Calculations on oxygen vacancy with incorporated sulfur near the interface between amorphous Al$_2$O$_3$ and the amorphous InGa$_3$Zn$_2$O$_8$ beneath it (in the amorphous InGa$_3$Zn$_2$O$_8$, 0.3 Å away from interface 1) with r²SCAN (remark: one site in one model; not checked against measurements) yield an energy gain on capture of a free S atom (positive if bound) without change of the charge state 0 of 3.81 eV.
Calculations on O vacancy with added S near the amorphous SiO$_2$/amorphous InGaZnO$_4$ interface (model 2) (in the amorphous InGaZnO$_4$, 2.3 Å away from interface 1) with HISS (remark: one site in one model; includes a wider rearrangement of the stack; not checked against measurements) yield an energy gain on capture of a free S atom (positive if bound) without change of the charge state 0 of 4.69 eV.
Calculations on oxygen vacancy with incorporated sulfur near the interface between amorphous Al$_2$O$_3$ and the amorphous In$_3$GaZn$_2$O$_8$ beneath it (in the amorphous Al$_2$O$_3$, 0.4 Å away from interface 1) with HISS (remark: one site in one model; a lower structure may be missing; not checked against measurements) yield an energy gain on capture of a free S atom (positive if bound) without change of the charge state +2 of 0.65 eV and a binding energy E$_b$ referenced to an isolated S atom, positive for a bound state, for the Fermi level at the conduction band minimum of amorphous In$_3$GaZn$_2$O$_8$ of 2.54 eV.
With HISS, we obtain for oxygen vacancy with incorporated sulfur near the interface between amorphous Al$_2$O$_3$ and the amorphous InGaZnO$_4$ beneath it (in the amorphous Al$_2$O$_3$, 1.2 Å away from interface 1) (remark: one site in one model; includes a wider rearrangement of the stack; not checked against measurements) an energy gain on capture of a free S atom (positive if bound) without change of the charge state +1 of 2.81 eV and an energy gain on capture of a free S atom (positive if bound) without change of the charge state 0 of 4.57 eV.
With r²SCAN, we obtain for the S-decorated Si dangling bond with one back bond each to Ge, O and Si near the interface of the HfO$_2$/SiO$_2$ stack with Si$_{0.75}$Ge$_{0.25}$(001) coherently strained to Si (0.6 Å into the Si$_{0.75}$Ge$_{0.25}$ from interface 1, its upper (001) face against SiO$_2$) (remark: one site in one model; the site was built around H, so may be tight; a lower structure may be missing; the passivant also bonds to other atoms; the defect moves or rebonds away from this site; not checked against measurements) an energy gain on capture of a free S atom (positive if bound) without change of the charge state +1 of 3.77 eV.
With HISS, we obtain for oxygen vacancy with incorporated sulfur near the interface between amorphous HfO$_2$ and the amorphous InGaZnO$_4$ beneath it (in the amorphous InGaZnO$_4$, 0.8 Å away from interface 1) (remark: one site in one model; includes a wider rearrangement of the stack; not checked against measurements) an energy gain on capture of a free S atom (positive if bound) without change of the charge state +1 of 3.83 eV and an energy gain on capture of a free S atom (positive if bound) without change of the charge state 0 of 4.41 eV.
With HSE, we obtain for a near-interfacial (V_O + S) defect in the a-Al$_2$O$_3$/bixbyite In$_2$O$_3$(001) heterostructure (in the amorphous Al$_2$O$_3$, 0.1 Å away from interface 1) (remark: one site in one model; includes a wider rearrangement of the stack; not checked against measurements) an energy gain on capture of a free S atom (positive if bound) without change of the charge state +1 of 1.57 eV and an energy gain on capture of a free S atom (positive if bound) without change of the charge state 0 of 2.72 eV.